Simulation summary

* oxygen-vacancy–sulfur complex near the interface of an amorphous HfO2 film on amorphous In2O3, 2.0 Å into the amorphous HfO2 from interface 1: HISS (remark: one site in one model; a metastable level in HSE06; the same calculation in HSE06 missed its lab check) +1/0 CTL referenced to the VBM of amorphous In2O3 2.06 eV
* surface reaction Ta(CH3O)2_ads → Ta(CH3O)_ads + CH3O_ads on TaSi2(10-12), Si termination: RPBE//rev-vdW-DF2 barrier height from the adsorbed reactant to the transition state 0.02 eV
* substitutional nitrogen impurity (N_O) in amorphous In-Ga-Zn-O of composition In:Ga:Zn = 1:1:2, at an O site originally bonded to Zn at 1.97 Å, In at 2.12 Å, In at 2.17 Å, In at 2.30 Å, Fermi level at the conduction band minimum, against ½N2 and ½O2: HSE06 (relaxed in HSE06) (remark: a learned potential made the glass; not checked against measurements, and a related check on crystals missed; one site in one model) energy of formation for charge state +1 5.62 eV, energy of formation for charge state 0 4.77 eV, energy of formation for charge state -1 3.62 eV
* Ta3AlC2 [P63/mmc]: r²SCAN (remark: not checked against measurements) percentage Ta p character of the projected density of states at the Fermi level 1 %, Ta d contribution to the projected density of states at the Fermi level 86 %, percentage Al p character of the projected density of states at the Fermi level 5 %, Al d contribution to the projected density of states at the Fermi level 1 %, percentage C p character of the projected density of states at the Fermi level 7 %
* the gas-phase oxidative addition RhCl(PF3)2 + NH3 → RhH(NH2)Cl(PF3)2: ωB97M-V//ωB97X-D3(BJ) Eckart κ(T) for the highest transition state at T = 100 °C 1.7, Eckart κ(T) for the highest transition state at T = 200 °C 1.4, Eckart κ(T) for the highest transition state at T = 300 °C 1.2, Eckart κ(T) for the highest transition state at T = 400 °C 1.2
* gas-phase reaction GeH3(vinyl) → GeH3 + vinyl: a collision-limit estimate on ωB97M(2)//PBE0-D3(BJ) (remark: not checked against measurements) log10 of the upper-bound first-order rate constant (s⁻¹) in the high-pressure limit at 200 °C -21.6, log10 of the upper-bound first-order rate constant (s⁻¹) in the high-pressure limit at 300 °C -14.6, log10 of the upper-bound first-order rate constant (s⁻¹) in the high-pressure limit at 400 °C -9.7
* F_O defect in melt-quenched amorphous InGaZnO4 (quench rate: 270 K/ps), at an O site originally bonded to Ga at 1.88 Å, In at 2.08 Å, Zn at 2.28 Å, In at 2.36 Å: HISS (remark: a learned potential made the glass; not checked against measurements; one site in one model; includes a lasting rearrangement of the glass) E_CBM - E(+1/−1) -0.30 eV
* WC-type tantalum nitride, substitutional antimony impurity at the tantalum site: r²SCAN (remark: not checked against measurements) lowest eigenvalue of the elastic dipole tensor (positive for lattice expansion) 7.0 eV, second-largest principal component of the elastic dipole tensor (positive if the defect expands the lattice) 7.0 eV, largest eigenvalue of the defect force-dipole tensor (positive when the defect expands the lattice) 18.7 eV